{"compound": "TiRh3", "space_group": "Pm-3m", "system": "Cu substituting for Rh, 8.33% Cu", "method": "DFT (PBEsol)", "D(E) averaged from about 0.4 eV below to about 0.4 eV above E_F [states/eV per atom]": 0.841}
{"compound": "RhHfSi", "system": "(100) film, about 13 Å thick, with Ti for the outermost Hf", "method": "hybrid DFT (HSE06)", "theoretical VBM–CBM gap [eV]": 0.00}
{"compound": "ReSrBa2O6", "space_group": "I4/m, No. 87", "method": "DFT (PBEsol)", "atomic volume [Å³ per atom]": 15.3}
{"compound": "CoRuTi2Si2", "space_group": "Pmn21, No. 31", "system": "(100) face, 3.8 Å film", "method": "BEEF-vdW", "remark": "doubtful: it includes the strain energy of another functional's geometry", "E_surf [J m⁻²]": 2.34}
{"compound": "AlIr2W", "system": "(110) film, about 10 Å thick, with Ag for the outermost Al", "method": "DFT (PBEsol)", "theoretical VBM–CBM gap [eV]": 0.00}
{"compound": "BeSrSbH", "space_group": "P3m1, No. 156", "system": "neutral V_Sr, 72-atom cell, from the pure elements", "method": "DFT (PBEsol)", "remark": "doubtful", "defect formation enthalpy ΔH_f [eV]": 4.87}
{"compound": "CuNiIrBa", "space_group": "R3m, No. 160", "system": "(11-20) face, 8.4 Å film", "method": "hybrid DFT (HSE06)", "D(E) averaged from about 0.2 eV below to about 0.2 eV above E_F [states/eV per atom]": 0.346}
{"compound": "alpha-AlTi3C2", "system": "Ge_C, 1 in 16", "method": "DFT (PBEsol)", "substitution energy [eV]": 3.82}
{"compound": "W5As4", "space_group": "I4/m, No. 87", "method": "DFT (PBEsol)", "theoretical VBM–CBM gap [eV]": 0.00}
{"compound": "Zr3Hf2YN6", "space_group": "C2/m, No. 12", "system": "(100) face, 20.6 Å film", "method": "DFT (PBEsol)", "theoretical VBM–CBM gap [eV]": 0.00}
{"compound": "Bi4Sr4K2RbCs", "space_group": "I4mm, No. 107", "method": "r2SCAN+rVV10", "remark": "doubtful: it includes the strain energy of another functional's geometry", "formation energy referenced to the P4mm phases of RbKSr2Bi2 and CsKSr2Bi2 [meV per atom]": 0.200}
{"compound": "In2CoSc3", "space_group": "P4/mmm, No. 123", "method": "DFT (r2SCAN)", "D(E) averaged from about 0.4 eV below to about 0.4 eV above E_F [states/eV per atom]": 0.402, "spin polarisation near the Fermi level [%]": 3.92, "highest spin magnetic moment among all atomic sites [μB]": 1.584}
{"compound": "LaNiGeN", "space_group": "P4/nmm", "system": "(100) surface, 3.8 Å film", "method": "r2SCAN+rVV10", "D(E) averaged from about 0.2 eV below to about 0.2 eV above E_F [states/eV per atom]": 0.203}
{"compound": "ScBr3", "system": "Se substituting for Br in a sheet, 16.7% Se", "method": "MS-PBEl", "ionization potential (IP) [eV]": 6.85}
{"compound": "Ni4SrO8", "space_group": "R-3m, No. 166", "method": "DFT (r2SCAN)", "remark": "doubtful: it includes the strain energy of another functional's geometry", "heat of formation [eV atom⁻¹]": -1.39}
{"compound": "FeCo7", "space_group": "P-6m2", "method": "PET-OMat-S (machine-learned potential)", "elastic constant C44 [GPa]": 72.75, "VRH Poisson's ratio": 0.231, "aggregate compressional wave velocity V_P [km/s]": 5.156, "transverse acoustic velocity v_T in polycrystalline form [km/s]": 3.050, "elastic Debye temperature θ_D [K]": 455.3}
{"compound": "TaTl3S4", "space_group": "I-43m, No. 217", "system": "Nb_Ta, 1 in 4", "method": "hybrid DFT (HSE06)", "theoretical maximum bandgap in the neighbourhood of the Fermi energy [eV]": 3.263, "theoretical electronic gap between occupied and empty levels [eV]": 3.263, "lab value": "undoped TaTl3S4 (I-43m): optical gap 2.6 eV (optical transmittance edge)"}
{"compound": "Pt3ZrSe5Te3", "space_group": "P3m1, No. 156", "system": "neutral V_Se (site 3 of 5), 36-atom cell", "method": "LAK", "D(E) averaged from about 0.4 eV below to about 0.4 eV above E_F [states/eV per atom]": 0.321}
{"compound": "rock salt PbS", "system": "Sb_S, 6.25% Sb", "method": "r2SCAN+rVV10", "cell parameter a [Å]": 5.960, "relative variation of the volume per atom [%]": 0.944}
{"compound": "Bi2O2S", "space_group": "Pnnm", "method": "PET-OMat-S (machine-learned potential)", "atomic volume [Å³ per atom]": 18.4}
{"compound": "Ti4Ni2O", "space_group": "Fd-3m", "system": "Pt substituting for Ni, 1 in 8", "method": "hybrid DFT (HSE06)", "D(E) averaged from about 0.4 eV below to about 0.4 eV above E_F [states/eV per atom]": 0.409, "spin polarisation near the Fermi level [%]": -0.65, "net spin magnetic moment per cell [μB]": 8.092, "highest spin magnetic moment among all atomic sites [μB]": 0.538}
{"compound": "BaIr", "space_group": "R-3m", "system": "(11-20) surface, 6.5 Å film", "method": "HSEsol", "remark": "doubtful: it includes the strain energy of another functional's geometry", "E_surf [J m⁻²]": 0.75}
{"compound": "gamma-Fe", "system": "Ge_Fe, 1 in 27", "method": "DFT (r2SCAN)", "cell parameter a [Å]": 3.646, "doped-site bond distance d_avg, averaged over the 12 nearest neighbours [Å]": 2.571, "relative variation of the volume per atom [%]": -0.577}
{"compound": "ZrHf2Co6Si6", "space_group": "C2/m, No. 12", "method": "DFT (r2SCAN)", "cell parameter a [Å]": 14.19, "lattice parameter b [Å]": 5.240, "unit cell dimension c [Å]": 5.455}
{"compound": "SnPd2Ca", "space_group": "P63/mmc, No. 194", "system": "neutral V_Ca, 32-atom cell", "method": "DFT (r2SCAN)", "average outward displacement of the defect's nearest neighbors [Å]": -0.082, "maximum host-atom displacement [Å]": 0.513}
{"compound": "alpha-SnS", "system": "Co_Sn, 1 in 16", "method": "r2SCAN+rVV10", "substitution energy [eV]": 1.19}
{"compound": "NbCo2Cu", "space_group": "Fm-3m", "system": "neutral Co-on-Nb antisite, 32-atom cell, from the pure elements", "method": "DFT (r2SCAN)", "remark": "doubtful", "defect formation enthalpy ΔH_f [eV]": 0.45}
{"compound": "Ta2C", "space_group": "P-31m", "system": "(10-10) surface, 7.8 Å film", "method": "r2SCAN+SOC", "D(E) averaged from about 0.2 eV below to about 0.2 eV above E_F [states/eV per atom]": 0.528}
{"compound": "NiPtRhW", "space_group": "I-4m2, No. 119", "system": "(100) face, 7.6 Å film", "method": "vdW-DF", "remark": "doubtful: it includes the strain energy of another functional's geometry", "E_surf [J m⁻²]": 2.50}
{"compound": "ZrIBr2", "space_group": "Ama2, No. 40", "system": "Te_I, 1 in 8", "method": "rVV10", "D(E) averaged from about 0.4 eV below to about 0.4 eV above E_F [states/eV per atom]": 0.439}
{"compound": "L21 GaCu2Sc", "system": "(110) face, 8.6 Å film", "method": "r2SCAN+SOC", "D(E) averaged from about 0.2 eV below to about 0.2 eV above E_F [states/eV per atom]": 0.499}
{"compound": "VO2", "space_group": "I4/m, No. 87", "system": "(100) face, 10.0 Å film", "method": "SevenNet-0 (machine-learned potential)", "E_surf [J m⁻²]": 0.46}